Calculated properties

CCSD(T)//ωB97X-D3(BJ) gives the gas-phase ion-pair formation e⁻ + CH2=CHCN → C2H3⁺ + CN⁻ + e⁻ (parent molecule: acrylonitrile) (remark: not checked against measurements) a reaction threshold energy from thermochemistry at 0 K of 10.37 eV.
r2SCAN meta-GGA predicts that C on O's site next to interstitial H in bixbyite In2O3 in Ia-3 (charge +1, C1 symmetry, atom: the defect's H, with 1 C and 1 In as neighbours) has an on-site force constant along the stiffest axis (all other atoms fixed) of 28.1 eV/Å², a middle eigenvalue of the on-site force-constant matrix with all other atoms held fixed of 5.09 eV/Å², a minimum principal value of the onsite force-constant tensor Φ$_{ii}$ (all other atoms clamped) of 2.95 eV/Å² and a H − D isotopic difference in harmonic zero-point vibrational energy (ZPVE) of 84 meV.